Simulation summary

PBE+D3(BJ) gives trigonal ZrV₂SSe₅ (space group P3m1) (-3.6% biaxial (0001) strain at constant perpendicular cell length) a theoretical band gap of 0.0 eV.
DFT-PBEsol predicts that γ-Ca₂SiO₄ (space group Pnma) (-4.5% biaxial strain parallel to (001)) has a theoretical band gap of 4.4 eV.
HSE06@PBE predicts that orthorhombic NaTaO3 (space group Pnma) has a theoretical band gap of 4.5 eV. Experimentally, it has a band gap of 4.1 eV (orthorhombic, direct).
DFT-PBE predicts that hexagonal YAgO₃ (space group P6₃cm) (under an applied pressure of 16 GPa) has a theoretical band gap of 0.0 eV.
DFT-r2SCAN gives tetragonal MoRuN (space group I4̄m2) (under an applied pressure of 8 GPa) a theoretical band gap of 0.0 eV.
HSEsol gives B2 TiZn a theoretical band gap of 0.0 eV.
PBE+D3(BJ) gives tetragonal HgZnSiSe₂S₂ (space group P4̄) (+3% biaxial (110) strain at constant perpendicular cell length) a theoretical band gap of 1.0 eV.
DFT-HSE06 predicts that monoclinic MgMnSeTe (space group Pm) has a theoretical band gap of 0.8 eV.
r²SCAN+rVV10 gives monoclinic WMo₃Se₂Te₆ (space group Pm) a theoretical band gap of 0.8 eV.
DFT-r2SCAN gives Zn2STe (space group R3m) (+0.75% uniaxial strain along [0001]) a theoretical band gap of 0.8 eV. Experimentally, unstrained ZnS0.5Te0.5 (alloy) has a band gap of 2.36 eV.
PBE0 gives orthorhombic InYAl₂N₄ (space group Pmm2) a theoretical band gap of 2.2 eV.
RPBE gives trigonal TaVCN (space group P31m) (under uniaxial strain of +0.75% in the [112̄0] direction) a theoretical band gap of 0.0 eV.
DFT-r2SCAN predicts that hexagonal TaMo₃S₈ (space group P6̄m2) (+3% biaxial strain parallel to (0001)) has a theoretical band gap of 0.0 eV.
RPBE+D3 gives rhombohedral InAlPSb (space group R3m) a theoretical band gap of 0.0 eV.
HSE06+D3(BJ)-ATM predicts that orthorhombic In₂AlSb₃ (space group Imm2) has a theoretical band gap of 1.0 eV.
DFT-PBE predicts that tetragonal CaMn₂Pb₂ (space group I4/mmm) (collinear AFM, moments changing sign from one (001) plane to the next) has a theoretical band gap of 0.0 eV.
PBE0@PBE gives tetragonal InGa₂N₃ (space group I4̄m2) (under uniaxial strain of -1% in the [001] direction) a theoretical band gap of 2.5 eV.
DFT-HSE06 gives defect chalcopyrite CdIn₂Te₄ (space group I4̄) (under uniaxial strain of -0.8% in the [001] direction) a theoretical band gap of 1.6 eV. In experiments on unstrained CdIn2Te4 (I-4), the band gap is 1.15 eV (293 K, indirect, unpolarized, optical absorption).
DFT (LDA) gives trigonal Al₄TeSe₂S (space group P3m1) (under uniaxial strain of -0.8% in the [11̄00] direction) a theoretical band gap of 0.4 eV.
HSE06+D3(BJ)-ATM gives HfZrSn2S8 (space group Pm) (+1% biaxial strain in the (001) plane) a theoretical band gap of 1.7 eV.
RPBE gives trigonal Ru₃PtNi₃Ge₄ (space group P3m1) a theoretical band gap of 0.0 eV.
PBE0@PBE gives orthorhombic AgInSeS (space group I2₁2₁2₁) (in the unit cell of AgGaSeS) a theoretical band gap of 2.1 eV.
PBE0 gives rhombohedral MgZnSe₂ (space group R3m) a theoretical band gap of 3.4 eV.
rev-vdW-DF2 predicts that trigonal NbMo₂ReS₈ (space group P3m1) (+1.5% biaxial strain parallel to (0001)) has a theoretical band gap of 0.0 eV.
vdW-DF2 gives trigonal RuNiBi₂ (space group P3̄m1) (-0.8% biaxial strain parallel to (0001)) a theoretical band gap of 0.0 eV.
HSEsol gives tetragonal LiSbSe₂ (space group I4₁/amd) (+0.75% biaxial strain parallel to (100)) a theoretical band gap of 0.0 eV.
HSE06@PBE gives tetragonal Ga₂AlSb₃ (space group I4̄m2) a theoretical band gap of 1.0 eV.
DFT-PBEsol gives rutile-type ZrO₂ a theoretical band gap of 3.6 eV. In experiments on ZrO2 (phase not stated), the band gap is 5.8 eV (gate oxide).
AM05 gives hexagonal Rh₅B₄ (space group P6₃/mmc) (under an applied pressure of 6 GPa) a theoretical band gap of 0.0 eV.
DFT-r2SCAN gives monoclinic ScIn₃N₄ (space group Cm) (+2.4% biaxial strain parallel to (001)) a theoretical band gap of 1.0 eV.
DFT-PBEsol gives tetragonal Mg₂STe (space group P4/mmm) (under an applied pressure of 2 GPa) a theoretical band gap of 1.0 eV.
DFT-PBEsol predicts that rhombohedral PbCdSSe (space group R3m) has a theoretical band gap of 0.9 eV.